a-InGaZnO4 (cooling rate 3 K/ps), O atom (bonded to 2 In, 1 Ga and 1 Zn; 2.66 Å from the defect) at interstitial H (charge -1; as H on metal; nearest metals Ga at 1.6 Å, Zn at 1.8 Å, Zn at 2.5 Å, Ga at 2.6 Å and Zn at 2.7 Å) by HSE06 on r2SCAN geometries (remark: such values missed their lab check; a learned potential made the glass; usually not the lowest form at this charge; the sign means little, as η is near 1) -> quadrupole coupling C_Q of ¹⁷O -1.39 MHz